* ordered In0.5Al0.5N in Pmm2: PET-OMAD-S (machine-learned potential) G_H 71.73 GPa, aggregate Young's modulus Y (VRH) 187.5 GPa, Poisson's ratio (Voigt–Reuss–Hill average) 0.307, empirical-model Hv 10.83 GPa, polycrystalline P-wave velocity 6.844 km/s, v_t (polycrystal) 3.609 km/s
* MgCu2SiSeTe3 in Cm: PBEsol ΔH_f -0.30 eV per atom
* CaCsSCl in R3m: DD-PBE0 calculated energy gap 5.22 eV
* TaNbGe in Fmmm: WC density of states N(E) averaged over approximately E_F ± 0.2 eV 0.650 states/eV per atom
* CaMgCu in I4mm: HSE06 calculated energy gap 0.00 eV
* SrIn2P2 in R-3m: r²SCANh calculated lowest direct band-gap energy E_dir 1.016 eV
* PbZn3S2Se2 in Cmm2: PBEsol+D3 V/N 22.4 Å³ per atom
* Cd3Zn4S6Se in R3m: r2SCAN static dielectric constant 9.2